{"formula": "ZnAg2SiSSe3", "sg": "Cm", "case": "(100) biaxial strain, ε = -2.4%", "xc": "PBEsol", "cell volume per atom [A^3/atom]": 22}